Relaxed structures from a DFT study of Sn at the Σ9 (114)[1-10] symmetric tilt grain boundary in fcc Rh

They can include metastable forms and reference structures, such as a clean host or a free molecule. Learned potentials proposed many of the starting structures, and made any amorphous part.

A periodic cell (Rh215Sn), relaxed in r2SCAN with the first 32 atoms held:
216
Lattice="10.7498 0 0 5.3749 11.4019 0 0 0 24.5042" pbc="T T T"
Rh 3.359 2.843 0.064
Rh 6.047 2.843 0.064
Rh 8.734 2.843 0.064
Rh 11.422 2.843 0.064
Rh 6.047 10.683 0.658
Rh 8.734 10.683 0.658
Rh 11.422 10.683 0.658
Rh 14.109 10.683 0.658
Rh 3.359 6.33 1.08
Rh 6.047 6.33 1.08
Rh 8.734 6.33 1.08
Rh 11.422 6.33 1.08
Rh 2.016 1.375 1.727
Rh 4.703 1.375 1.727
Rh 7.39 1.375 1.727
Rh 10.078 1.375 1.727
Rh 3.359 7.076 22.777
Rh 6.047 7.076 22.777
Rh 8.734 7.076 22.777
Rh 11.422 7.076 22.777
Rh 2.016 0.629 23.424
Rh 4.703 0.629 23.424
Rh 7.39 0.629 23.424
Rh 10.078 0.629 23.424
Rh 4.703 4.982 23.847
Rh 7.39 4.982 23.847
Rh 10.078 4.982 23.847
Rh 12.766 4.982 23.847
Rh 4.703 8.544 24.44
Rh 7.39 8.544 24.44
Rh 10.078 8.544 24.44
Rh 12.766 8.544 24.44
Rh 2.015 4.122 2.222
Rh 4.702 4.123 2.223
Rh 7.39 4.123 2.221
Rh 10.077 4.122 2.224
Rh 6.046 8.624 2.238
Rh 8.733 8.624 2.238
Rh 11.421 8.624 2.238
Rh 14.107 8.624 2.239
Rh 6.045 11.06 3.193
Rh 8.736 11.06 3.193
Rh 11.422 11.062 3.196
Rh 14.108 11.062 3.195
Rh 4.702 6.622 3.372
Rh 7.391 6.625 3.371
Rh 10.079 6.622 3.371
Rh 12.765 6.621 3.373
Rh 3.36 2.266 3.84
Rh 6.049 2.269 3.837
Rh 8.732 2.269 3.837
Rh 11.421 2.266 3.84
Rh 4.703 9.165 4.441
Rh 7.39 9.164 4.443
Rh 10.077 9.165 4.441
Rh 12.765 9.165 4.445
Rh 3.359 4.725 4.648
Rh 6.048 4.724 4.642
Rh 8.732 4.724 4.641
Rh 11.42 4.726 4.648
Rh 2.016 0.373 5.317
Rh 4.715 0.373 5.311
Rh 7.391 0.374 5.325
Rh 10.066 0.373 5.311
Rh 6.045 7.222 5.622
Rh 8.737 7.222 5.622
Rh 11.423 7.229 5.625
Rh 14.108 7.228 5.625
Rh 2.015 2.849 6.122
Rh 4.71 2.85 6.116
Rh 7.39 2.848 6.126
Rh 10.071 2.85 6.116
Rh 6.048 9.874 6.625
Rh 8.733 9.874 6.625
Rh 11.42 9.876 6.63
Rh 14.11 9.876 6.63
Rh 4.709 5.332 6.911
Rh 7.39 5.32 6.918
Rh 10.072 5.332 6.91
Rh 12.765 5.326 6.92
Rh 0.658 0.968 7.557
Rh 3.374 0.968 7.557
Rh 6.048 0.972 7.597
Rh 8.734 0.971 7.597
Rh 4.707 7.939 7.811
Rh 7.391 7.918 7.805
Rh 10.075 7.939 7.812
Rh 12.766 7.935 7.813
Rh 6.046 3.428 8.402
Rh 8.735 3.428 8.402
Rh 3.373 3.456 8.371
Rh 11.408 3.456 8.372
Rh 7.391 10.455 8.874
Rh 10.074 10.48 8.886
Rh 12.765 10.486 8.886
Rh 15.457 10.48 8.886
Rh 6.047 6.029 9.049
Rh 8.734 6.029 9.049
Rh 3.362 6.045 9.053
Rh 11.419 6.045 9.053
Sn 2.017 1.569 10.05
Rh 7.392 1.575 10.03
Rh 6.047 8.461 10.017
Rh 8.736 8.462 10.017
Rh 11.42 8.48 10.019
Rh 14.112 8.48 10.019
Rh 4.708 1.576 10.055
Rh 10.075 1.575 10.055
Rh 4.697 4.32 10.521
Rh 7.391 4.308 10.516
Rh 10.084 4.32 10.521
Rh 12.766 4.349 10.523
Rh 6.032 10.719 11.221
Rh 8.749 10.719 11.221
Rh 11.424 10.767 11.186
Rh 14.106 10.767 11.186
Rh 3.362 6.416 11.6
Rh 6.048 6.403 11.587
Rh 8.731 6.403 11.587
Rh 11.418 6.415 11.599
Rh 3.368 2.894 12.234
Rh 6.046 2.875 12.207
Rh 8.733 2.875 12.207
Rh 11.412 2.893 12.234
Rh 4.698 8.533 12.338
Rh 7.39 8.532 12.335
Rh 10.082 8.532 12.339
Rh 12.764 8.554 12.324
Rh 2.015 0.716 12.933
Rh 4.706 0.73 12.922
Rh 7.39 0.732 12.91
Rh 10.073 0.73 12.922
Rh 7.391 5.084 13.348
Rh 12.765 5.081 13.345
Rh 4.71 5.096 13.355
Rh 10.072 5.096 13.355
Rh 6.045 10.031 13.983
Rh 8.735 10.031 13.983
Rh 11.422 10.036 13.979
Rh 14.107 10.036 13.979
Rh 2.015 2.786 14.514
Rh 4.708 2.787 14.513
Rh 7.39 2.786 14.504
Rh 10.073 2.787 14.512
Rh 6.049 7.285 14.498
Rh 8.734 7.284 14.499
Rh 11.421 7.289 14.491
Rh 14.111 7.288 14.49
Rh 2.016 0.34 15.472
Rh 4.704 0.345 15.458
Rh 7.39 0.345 15.454
Rh 10.077 0.345 15.458
Rh 3.358 4.787 15.64
Rh 6.048 4.787 15.642
Rh 8.733 4.786 15.642
Rh 11.423 4.787 15.64
Rh 4.702 9.142 16.103
Rh 7.391 9.139 16.102
Rh 10.08 9.142 16.103
Rh 12.766 9.142 16.099
Rh 3.36 2.24 16.709
Rh 6.047 2.24 16.706
Rh 8.734 2.24 16.706
Rh 11.421 2.24 16.709
Rh 4.701 6.683 16.913
Rh 7.39 6.683 16.914
Rh 10.077 6.683 16.913
Rh 12.764 6.684 16.91
Rh 6.044 11.026 17.588
Rh 8.736 11.026 17.588
Rh 11.422 11.027 17.586
Rh 14.107 11.027 17.586
Rh 2.016 4.182 17.888
Rh 4.703 4.182 17.888
Rh 7.391 4.181 17.89
Rh 10.078 4.182 17.888
Rh 6.046 8.555 18.385
Rh 8.734 8.556 18.385
Rh 11.422 8.556 18.385
Rh 14.108 8.556 18.384
Rh 2.015 1.524 18.887
Rh 4.704 1.524 18.887
Rh 7.39 1.525 18.886
Rh 10.076 1.524 18.887
Rh 3.36 6.084 19.183
Rh 6.047 6.084 19.184
Rh 8.734 6.084 19.184
Rh 11.421 6.084 19.183
Rh 7.391 10.428 19.859
Rh 10.078 10.428 19.859
Rh 12.766 10.428 19.859
Rh 15.453 10.428 19.859
Rh 3.359 3.465 20.066
Rh 6.046 3.465 20.067
Rh 8.734 3.465 20.067
Rh 11.421 3.466 20.066
Rh 4.701 7.97 20.664
Rh 7.389 7.971 20.664
Rh 10.077 7.97 20.664
Rh 12.764 7.97 20.664
Rh 0.671 0.92 21.136
Rh 3.358 0.921 21.135
Rh 6.046 0.92 21.136
Rh 8.734 0.92 21.136
Rh 4.702 5.362 21.31
Rh 7.39 5.362 21.31
Rh 10.078 5.362 21.31
Rh 12.765 5.361 21.31
Rh 2.015 2.924 22.267
Rh 4.702 2.924 22.267
Rh 7.39 2.924 22.267
Rh 10.078 2.924 22.267
Rh 6.046 9.823 22.284
Rh 8.733 9.823 22.284
Rh 11.421 9.823 22.285
Rh 14.108 9.823 22.285

A periodic cell (Rh215Sn), relaxed in r2SCAN with the first 32 atoms held:
216
Lattice="10.7498 0 0 5.3749 11.4019 0 0 0 24.5042" pbc="T T T"
Rh 3.359 2.843 0.064
Rh 6.047 2.843 0.064
Rh 8.734 2.843 0.064
Rh 11.422 2.843 0.064
Rh 6.047 10.683 0.658
Rh 8.734 10.683 0.658
Rh 11.422 10.683 0.658
Rh 14.109 10.683 0.658
Rh 3.359 6.33 1.08
Rh 6.047 6.33 1.08
Rh 8.734 6.33 1.08
Rh 11.422 6.33 1.08
Rh 2.016 1.375 1.727
Rh 4.703 1.375 1.727
Rh 7.39 1.375 1.727
Rh 10.078 1.375 1.727
Rh 3.359 7.076 22.777
Rh 6.047 7.076 22.777
Rh 8.734 7.076 22.777
Rh 11.422 7.076 22.777
Rh 2.016 0.629 23.424
Rh 4.703 0.629 23.424
Rh 7.39 0.629 23.424
Rh 10.078 0.629 23.424
Rh 4.703 4.982 23.847
Rh 7.39 4.982 23.847
Rh 10.078 4.982 23.847
Rh 12.766 4.982 23.847
Rh 4.703 8.544 24.44
Rh 7.39 8.544 24.44
Rh 10.078 8.544 24.44
Rh 12.766 8.544 24.44
Rh 2.014 4.123 2.222
Rh 4.702 4.121 2.221
Rh 7.389 4.121 2.222
Rh 10.076 4.123 2.221
Rh 6.045 8.624 2.24
Rh 8.731 8.624 2.237
Rh 11.42 8.624 2.236
Rh 14.11 8.624 2.237
Rh 6.047 11.061 3.194
Rh 8.734 11.062 3.196
Rh 11.422 11.062 3.196
Rh 14.11 11.062 3.196
Rh 4.703 6.622 3.371
Rh 7.39 6.622 3.371
Rh 10.079 6.622 3.371
Rh 12.765 6.622 3.371
Rh 3.359 2.264 3.84
Rh 6.047 2.266 3.841
Rh 8.734 2.265 3.839
Rh 11.421 2.265 3.839
Rh 4.701 9.166 4.44
Rh 7.392 9.166 4.44
Rh 10.078 9.164 4.435
Rh 12.765 9.164 4.435
Rh 3.36 4.723 4.642
Rh 6.046 4.724 4.645
Rh 8.733 4.723 4.642
Rh 11.421 4.726 4.644
Rh 2.013 0.377 5.326
Rh 4.702 0.375 5.326
Rh 7.391 0.375 5.327
Rh 10.081 0.378 5.326
Rh 6.047 7.224 5.625
Rh 8.734 7.225 5.621
Rh 11.422 7.229 5.627
Rh 14.109 7.224 5.621
Rh 2.012 2.846 6.115
Rh 4.702 2.848 6.118
Rh 7.391 2.847 6.118
Rh 10.081 2.846 6.115
Rh 6.047 9.868 6.621
Rh 8.724 9.868 6.609
Rh 11.421 9.875 6.62
Rh 14.118 9.868 6.609
Rh 4.704 5.323 6.914
Rh 7.389 5.323 6.914
Rh 10.075 5.321 6.909
Rh 12.767 5.321 6.909
Rh 0.672 0.973 7.605
Rh 3.355 0.978 7.597
Rh 6.047 0.969 7.601
Rh 8.739 0.978 7.598
Rh 4.702 7.934 7.811
Rh 7.392 7.934 7.811
Rh 10.081 7.935 7.811
Rh 12.762 7.935 7.811
Rh 3.353 3.447 8.379
Rh 6.047 3.437 8.394
Rh 8.741 3.447 8.379
Rh 11.422 3.438 8.394
Rh 7.392 10.473 8.875
Rh 10.052 10.467 8.852
Rh 12.792 10.466 8.852
Rh 15.451 10.472 8.874
Rh 3.358 6.032 9.042
Rh 6.047 6.035 9.048
Rh 8.735 6.033 9.043
Rh 11.421 6.01 9.038
Rh 2.015 1.569 10.031
Rh 4.68 1.644 9.988
Rh 7.412 1.643 9.987
Rh 10.077 1.568 10.032
Rh 11.422 8.44 10.023
Rh 6.047 8.472 10.021
Rh 8.739 8.464 10.019
Rh 14.106 8.463 10.019
Rh 4.705 4.319 10.515
Rh 7.389 4.319 10.516
Rh 10.077 4.306 10.512
Rh 12.767 4.306 10.512
Rh 8.689 10.749 11.188
Rh 14.154 10.748 11.188
Rh 6.047 10.78 11.171
Sn 11.421 10.843 11.154
Rh 3.361 6.391 11.58
Rh 6.047 6.405 11.59
Rh 8.732 6.391 11.58
Rh 11.421 6.393 11.592
Rh 3.358 2.875 12.201
Rh 6.046 2.857 12.202
Rh 8.735 2.875 12.201
Rh 11.421 2.871 12.198
Rh 4.705 8.531 12.334
Rh 7.388 8.531 12.334
Rh 10.068 8.509 12.349
Rh 12.774 8.508 12.349
Rh 2.005 0.732 12.917
Rh 4.653 0.74 12.948
Rh 7.438 0.74 12.948
Rh 10.087 0.732 12.917
Rh 4.703 5.085 13.345
Rh 7.39 5.085 13.345
Rh 10.077 5.084 13.348
Rh 12.766 5.084 13.348
Rh 6.046 10.032 13.975
Rh 8.729 10.032 13.979
Rh 11.421 10.024 13.995
Rh 14.113 10.032 13.979
Rh 2.017 2.79 14.504
Rh 4.706 2.801 14.515
Rh 7.388 2.801 14.514
Rh 10.077 2.79 14.504
Rh 6.048 7.29 14.486
Rh 8.735 7.284 14.512
Rh 11.422 7.29 14.495
Rh 14.111 7.283 14.515
Rh 2.014 0.346 15.454
Rh 4.705 0.344 15.465
Rh 7.388 0.344 15.465
Rh 10.079 0.346 15.454
Rh 3.357 4.79 15.639
Rh 6.047 4.797 15.643
Rh 8.737 4.79 15.639
Rh 11.422 4.787 15.639
Rh 4.704 9.143 16.101
Rh 7.391 9.143 16.101
Rh 10.075 9.14 16.109
Rh 12.77 9.14 16.109
Rh 3.357 2.24 16.704
Rh 6.047 2.24 16.707
Rh 8.736 2.24 16.704
Rh 11.421 2.24 16.704
Rh 4.703 6.683 16.912
Rh 7.389 6.683 16.913
Rh 10.077 6.682 16.917
Rh 12.764 6.683 16.917
Rh 6.046 11.028 17.584
Rh 8.732 11.027 17.587
Rh 11.421 11.027 17.591
Rh 14.11 11.027 17.586
Rh 2.015 4.182 17.887
Rh 4.702 4.182 17.887
Rh 7.391 4.182 17.887
Rh 10.078 4.181 17.887
Rh 6.047 8.557 18.383
Rh 8.733 8.556 18.387
Rh 11.421 8.556 18.388
Rh 14.11 8.556 18.387
Rh 2.015 1.526 18.885
Rh 4.702 1.526 18.886
Rh 7.391 1.526 18.886
Rh 10.077 1.526 18.885
Rh 3.36 6.084 19.185
Rh 6.047 6.085 19.183
Rh 8.734 6.084 19.185
Rh 11.422 6.084 19.185
Rh 7.39 10.429 19.858
Rh 10.078 10.429 19.861
Rh 12.766 10.429 19.861
Rh 15.453 10.429 19.858
Rh 3.359 3.466 20.066
Rh 6.046 3.467 20.065
Rh 8.734 3.466 20.066
Rh 11.421 3.466 20.066
Rh 4.702 7.971 20.665
Rh 7.389 7.971 20.665
Rh 10.076 7.971 20.665
Rh 12.765 7.971 20.665
Rh 0.671 0.922 21.135
Rh 3.358 0.921 21.135
Rh 6.046 0.921 21.135
Rh 8.734 0.921 21.135
Rh 4.702 5.362 21.31
Rh 7.39 5.362 21.31
Rh 10.077 5.361 21.311
Rh 12.765 5.362 21.311
Rh 2.015 2.924 22.267
Rh 4.702 2.924 22.267
Rh 7.39 2.924 22.267
Rh 10.077 2.924 22.267
Rh 6.046 9.823 22.284
Rh 8.733 9.823 22.284
Rh 11.421 9.824 22.286
Rh 14.109 9.825 22.284

A periodic cell (Rh215Sn), relaxed in r2SCAN with the first 32 atoms held:
216
Lattice="10.7498 0 0 5.3749 11.4019 0 0 0 24.5042" pbc="T T T"
Rh 3.359 2.843 0.064
Rh 6.047 2.843 0.064
Rh 8.734 2.843 0.064
Rh 11.422 2.843 0.064
Rh 6.047 10.683 0.658
Rh 8.734 10.683 0.658
Rh 11.422 10.683 0.658
Rh 14.109 10.683 0.658
Rh 3.359 6.33 1.08
Rh 6.047 6.33 1.08
Rh 8.734 6.33 1.08
Rh 11.422 6.33 1.08
Rh 2.016 1.375 1.727
Rh 4.703 1.375 1.727
Rh 7.39 1.375 1.727
Rh 10.078 1.375 1.727
Rh 3.359 7.076 22.777
Rh 6.047 7.076 22.777
Rh 8.734 7.076 22.777
Rh 11.422 7.076 22.777
Rh 2.016 0.629 23.424
Rh 4.703 0.629 23.424
Rh 7.39 0.629 23.424
Rh 10.078 0.629 23.424
Rh 4.703 4.982 23.847
Rh 7.39 4.982 23.847
Rh 10.078 4.982 23.847
Rh 12.766 4.982 23.847
Rh 4.703 8.544 24.44
Rh 7.39 8.544 24.44
Rh 10.078 8.544 24.44
Rh 12.766 8.544 24.44
Rh 2.014 4.124 2.223
Rh 4.702 4.126 2.222
Rh 7.389 4.125 2.223
Rh 10.077 4.124 2.223
Rh 6.046 8.625 2.236
Rh 8.733 8.626 2.236
Rh 11.421 8.627 2.237
Rh 14.108 8.626 2.236
Rh 6.047 11.064 3.194
Rh 8.734 11.065 3.195
Rh 11.422 11.065 3.195
Rh 14.109 11.065 3.195
Rh 4.704 6.625 3.369
Rh 7.39 6.625 3.369
Rh 10.077 6.626 3.369
Rh 12.766 6.626 3.369
Rh 3.36 2.273 3.84
Rh 6.047 2.274 3.84
Rh 8.733 2.273 3.839
Rh 11.421 2.271 3.84
Rh 4.703 9.169 4.435
Rh 7.39 9.169 4.435
Rh 10.076 9.17 4.438
Rh 12.766 9.17 4.438
Rh 3.361 4.732 4.647
Rh 8.732 4.732 4.648
Rh 11.421 4.73 4.64
Rh 6.046 4.732 4.655
Rh 2.015 0.388 5.319
Rh 4.703 0.388 5.321
Rh 7.391 0.388 5.32
Rh 10.079 0.388 5.319
Rh 6.047 7.232 5.62
Rh 8.732 7.233 5.619
Rh 11.422 7.229 5.618
Rh 14.111 7.234 5.62
Rh 2.015 2.858 6.121
Rh 4.703 2.861 6.122
Rh 7.391 2.861 6.122
Rh 10.079 2.858 6.121
Rh 6.047 9.886 6.613
Rh 8.731 9.887 6.614
Rh 11.421 9.889 6.613
Rh 14.112 9.887 6.614
Rh 4.705 5.336 6.925
Rh 7.389 5.336 6.925
Rh 10.067 5.325 6.903
Rh 12.776 5.325 6.903
Rh 0.672 0.986 7.592
Rh 3.358 0.988 7.59
Rh 6.047 0.993 7.587
Rh 8.736 0.989 7.59
Rh 4.705 7.945 7.803
Rh 7.39 7.945 7.802
Rh 10.078 7.946 7.796
Rh 12.766 7.946 7.796
Rh 6.047 3.449 8.408
Rh 3.362 3.452 8.393
Rh 8.732 3.452 8.392
Rh 11.422 3.451 8.414
Rh 7.388 10.493 8.863
Rh 10.073 10.512 8.856
Rh 12.77 10.512 8.856
Rh 15.455 10.493 8.862
Rh 11.422 6.054 9.008
Rh 3.36 6.058 9.063
Rh 6.047 6.051 9.061
Rh 8.733 6.058 9.063
Rh 2.014 1.593 10.011
Rh 4.704 1.6 10.014
Rh 7.392 1.6 10.013
Rh 10.082 1.592 10.009
Rh 6.048 8.497 10.001
Rh 8.733 8.498 10
Rh 11.422 8.525 9.961
Rh 14.112 8.499 10
Rh 2.043 4.318 10.522
Rh 4.704 4.332 10.534
Rh 7.391 4.332 10.535
Rh 10.051 4.317 10.522
Rh 8.733 10.823 11.138
Rh 11.422 10.813 11.147
Rh 14.111 10.823 11.138
Rh 6.047 10.793 11.159
Rh 3.431 6.445 11.617
Rh 6.047 6.441 11.61
Rh 8.663 6.445 11.617
Sn 11.421 6.438 11.63
Rh 3.36 2.845 12.196
Rh 6.046 2.848 12.189
Rh 8.733 2.844 12.195
Rh 11.421 2.848 12.187
Rh 4.703 8.601 12.305
Rh 7.389 8.601 12.305
Rh 10.052 8.62 12.295
Rh 12.79 8.62 12.296
Rh 2.015 0.703 12.921
Rh 4.703 0.706 12.924
Rh 7.389 0.706 12.924
Rh 10.078 0.703 12.921
Rh 10.033 5.043 13.359
Rh 12.809 5.043 13.36
Rh 4.713 5.061 13.351
Rh 7.38 5.062 13.352
Rh 6.046 10.018 14
Rh 8.73 10.021 14.003
Rh 11.421 10.014 13.993
Rh 14.112 10.021 14.003
Rh 2.012 2.749 14.502
Rh 10.082 2.749 14.502
Rh 4.705 2.762 14.5
Rh 7.389 2.762 14.5
Rh 6.048 7.276 14.478
Rh 8.722 7.275 14.48
Rh 11.423 7.288 14.533
Rh 14.124 7.275 14.48
Rh 2.015 0.325 15.466
Rh 4.704 0.332 15.463
Rh 7.39 0.332 15.463
Rh 10.078 0.326 15.466
Rh 3.364 4.762 15.645
Rh 6.047 4.769 15.64
Rh 8.729 4.762 15.645
Rh 11.421 4.767 15.621
Rh 4.703 9.127 16.11
Rh 7.393 9.127 16.11
Rh 10.078 9.128 16.107
Rh 12.767 9.128 16.107
Rh 3.359 2.227 16.706
Rh 6.047 2.23 16.705
Rh 8.734 2.226 16.706
Rh 11.422 2.23 16.706
Rh 4.701 6.669 16.909
Rh 7.39 6.669 16.909
Rh 10.076 6.665 16.905
Rh 12.765 6.665 16.906
Rh 6.046 11.016 17.594
Rh 8.734 11.016 17.593
Rh 11.421 11.017 17.591
Rh 14.107 11.016 17.593
Rh 2.014 4.17 17.885
Rh 4.702 4.17 17.888
Rh 7.391 4.17 17.887
Rh 10.08 4.17 17.885
Rh 6.047 8.543 18.384
Rh 8.735 8.544 18.386
Rh 11.421 8.545 18.387
Rh 14.108 8.544 18.386
Rh 2.014 1.519 18.887
Rh 4.703 1.518 18.886
Rh 7.39 1.518 18.886
Rh 10.078 1.519 18.887
Rh 3.359 6.073 19.181
Rh 6.047 6.073 19.181
Rh 8.735 6.073 19.181
Rh 11.422 6.074 19.181
Rh 7.391 10.42 19.862
Rh 10.078 10.421 19.861
Rh 12.766 10.421 19.861
Rh 15.453 10.42 19.862
Rh 3.359 3.46 20.067
Rh 6.046 3.46 20.067
Rh 8.733 3.46 20.067
Rh 11.421 3.46 20.066
Rh 4.702 7.962 20.663
Rh 7.389 7.962 20.663
Rh 10.077 7.964 20.664
Rh 12.764 7.964 20.664
Rh 0.671 0.916 21.134
Rh 3.359 0.916 21.136
Rh 6.046 0.916 21.135
Rh 8.733 0.916 21.136
Rh 4.702 5.357 21.311
Rh 7.39 5.357 21.311
Rh 10.078 5.358 21.31
Rh 12.764 5.358 21.31
Rh 2.015 2.921 22.268
Rh 4.702 2.921 22.268
Rh 7.39 2.921 22.268
Rh 10.078 2.921 22.268
Rh 6.046 9.82 22.284
Rh 8.733 9.82 22.286
Rh 11.42 9.821 22.284
Rh 14.108 9.82 22.286

A periodic cell (Rh215Sn), relaxed in r2SCAN with the first 32 atoms held:
216
Lattice="10.7498 0 0 5.3749 11.4019 0 0 0 24.5042" pbc="T T T"
Rh 3.359 2.843 0.064
Rh 6.047 2.843 0.064
Rh 8.734 2.843 0.064
Rh 11.422 2.843 0.064
Rh 6.047 10.683 0.658
Rh 8.734 10.683 0.658
Rh 11.422 10.683 0.658
Rh 14.109 10.683 0.658
Rh 3.359 6.33 1.08
Rh 6.047 6.33 1.08
Rh 8.734 6.33 1.08
Rh 11.422 6.33 1.08
Rh 2.016 1.375 1.727
Rh 4.703 1.375 1.727
Rh 7.39 1.375 1.727
Rh 10.078 1.375 1.727
Rh 3.359 7.076 22.777
Rh 6.047 7.076 22.777
Rh 8.734 7.076 22.777
Rh 11.422 7.076 22.777
Rh 2.016 0.629 23.424
Rh 4.703 0.629 23.424
Rh 7.39 0.629 23.424
Rh 10.078 0.629 23.424
Rh 4.703 4.982 23.847
Rh 7.39 4.982 23.847
Rh 10.078 4.982 23.847
Rh 12.766 4.982 23.847
Rh 4.703 8.544 24.44
Rh 7.39 8.544 24.44
Rh 10.078 8.544 24.44
Rh 12.766 8.544 24.44
Rh 2.014 4.123 2.223
Rh 4.702 4.122 2.221
Rh 7.39 4.121 2.222
Rh 10.077 4.123 2.223
Rh 6.046 8.624 2.237
Rh 8.733 8.624 2.236
Rh 11.42 8.623 2.237
Rh 14.108 8.623 2.237
Rh 6.047 11.061 3.195
Rh 8.735 11.06 3.193
Rh 11.422 11.06 3.194
Rh 14.109 11.06 3.193
Rh 4.703 6.622 3.371
Rh 7.39 6.622 3.371
Rh 10.078 6.622 3.372
Rh 12.765 6.622 3.372
Rh 3.359 2.267 3.839
Rh 6.047 2.266 3.839
Rh 8.734 2.266 3.839
Rh 11.421 2.268 3.839
Rh 4.702 9.165 4.438
Rh 7.391 9.165 4.438
Rh 10.078 9.164 4.439
Rh 12.764 9.164 4.439
Rh 3.358 4.725 4.646
Rh 6.046 4.725 4.644
Rh 8.734 4.724 4.645
Rh 11.421 4.726 4.649
Rh 2.015 0.378 5.319
Rh 4.704 0.377 5.32
Rh 7.39 0.377 5.32
Rh 10.079 0.378 5.319
Rh 6.047 7.227 5.622
Rh 8.734 7.224 5.622
Rh 11.421 7.225 5.624
Rh 14.109 7.224 5.622
Rh 2.016 2.85 6.119
Rh 10.078 2.85 6.119
Rh 4.705 2.851 6.115
Rh 7.389 2.85 6.115
Rh 6.047 9.873 6.62
Rh 8.735 9.875 6.617
Rh 11.421 9.879 6.621
Rh 14.108 9.875 6.617
Rh 4.705 5.321 6.915
Rh 7.388 5.32 6.915
Rh 10.076 5.322 6.92
Rh 12.766 5.322 6.92
Rh 0.672 0.973 7.591
Rh 3.365 0.97 7.574
Rh 6.047 0.976 7.593
Rh 8.729 0.969 7.574
Rh 4.701 7.936 7.803
Rh 7.393 7.936 7.803
Rh 10.079 7.94 7.805
Rh 12.764 7.94 7.805
Rh 3.365 3.427 8.395
Rh 6.047 3.435 8.399
Rh 8.729 3.427 8.395
Rh 11.422 3.435 8.4
Rh 7.392 10.473 8.868
Rh 10.079 10.483 8.873
Rh 12.763 10.483 8.872
Rh 15.451 10.473 8.868
Rh 6.047 6.044 9.047
Rh 11.422 6.04 9.047
Rh 3.371 6.051 9.041
Rh 8.723 6.051 9.041
Rh 2.038 1.543 9.962
Rh 10.056 1.542 9.962
Rh 4.706 1.578 10.018
Rh 7.388 1.578 10.019
Rh 6.048 8.48 10.011
Rh 8.736 8.48 10.011
Rh 11.422 8.482 10.009
Rh 14.109 8.48 10.011
Rh 4.701 4.328 10.513
Rh 7.394 4.327 10.512
Rh 10.053 4.34 10.507
Rh 12.791 4.339 10.508
Rh 6.047 10.779 11.162
Rh 8.739 10.771 11.167
Rh 11.422 10.778 11.171
Rh 14.104 10.771 11.167
Rh 3.369 6.422 11.589
Rh 6.047 6.418 11.591
Rh 8.724 6.422 11.589
Rh 11.421 6.417 11.579
Sn 11.421 2.83 12.125
Rh 3.431 2.861 12.2
Rh 6.047 2.864 12.19
Rh 8.662 2.861 12.2
Rh 4.702 8.56 12.318
Rh 7.39 8.56 12.318
Rh 10.078 8.552 12.316
Rh 12.764 8.553 12.316
Rh 2.032 0.696 12.92
Rh 4.704 0.711 12.916
Rh 7.389 0.71 12.916
Rh 10.06 0.695 12.919
Rh 4.703 5.09 13.346
Rh 7.391 5.09 13.347
Rh 10.072 5.138 13.365
Rh 12.772 5.138 13.366
Rh 6.047 10.027 13.981
Rh 8.745 10.011 13.997
Rh 11.421 10.022 13.985
Rh 14.098 10.011 13.997
Rh 2.021 2.8 14.513
Rh 4.7 2.784 14.504
Rh 7.394 2.784 14.504
Rh 10.073 2.8 14.512
Rh 6.047 7.283 14.479
Rh 8.725 7.307 14.523
Rh 11.422 7.284 14.489
Rh 14.119 7.307 14.523
Rh 2.018 0.346 15.456
Rh 4.702 0.342 15.454
Rh 7.392 0.342 15.454
Rh 10.076 0.346 15.456
Rh 3.362 4.79 15.638
Rh 6.047 4.783 15.635
Rh 8.732 4.789 15.639
Rh 11.422 4.789 15.64
Rh 4.705 9.142 16.104
Rh 7.39 9.142 16.105
Rh 10.079 9.14 16.108
Rh 12.765 9.14 16.108
Rh 3.37 2.233 16.717
Rh 6.047 2.238 16.703
Rh 8.724 2.233 16.717
Rh 11.422 2.244 16.702
Rh 4.705 6.682 16.917
Rh 7.386 6.682 16.917
Rh 10.075 6.682 16.918
Rh 12.766 6.682 16.918
Rh 6.046 11.029 17.585
Rh 8.732 11.027 17.588
Rh 11.421 11.025 17.586
Rh 14.11 11.027 17.588
Rh 2.019 4.18 17.888
Rh 4.706 4.183 17.887
Rh 7.388 4.183 17.887
Rh 10.075 4.18 17.887
Rh 6.046 8.558 18.386
Rh 8.734 8.556 18.388
Rh 11.422 8.555 18.386
Rh 14.108 8.555 18.388
Rh 2.014 1.525 18.886
Rh 4.699 1.527 18.883
Rh 7.394 1.526 18.883
Rh 10.079 1.525 18.886
Rh 3.361 6.083 19.184
Rh 6.047 6.085 19.186
Rh 8.733 6.083 19.184
Rh 11.422 6.082 19.184
Rh 7.39 10.429 19.859
Rh 10.079 10.428 19.858
Rh 12.766 10.428 19.859
Rh 15.455 10.429 19.86
Rh 3.359 3.466 20.067
Rh 6.046 3.463 20.069
Rh 8.734 3.467 20.067
Rh 11.421 3.465 20.066
Rh 4.702 7.971 20.667
Rh 7.389 7.972 20.667
Rh 10.076 7.97 20.666
Rh 12.764 7.971 20.666
Rh 0.671 0.921 21.136
Rh 3.36 0.922 21.136
Rh 6.046 0.921 21.129
Rh 8.732 0.922 21.135
Rh 4.703 5.361 21.311
Rh 7.39 5.361 21.311
Rh 10.077 5.362 21.31
Rh 12.765 5.362 21.31
Rh 2.015 2.924 22.268
Rh 4.703 2.923 22.267
Rh 7.39 2.924 22.267
Rh 10.077 2.924 22.268
Rh 6.046 9.825 22.285
Rh 8.733 9.823 22.283
Rh 11.421 9.826 22.285
Rh 14.108 9.823 22.282
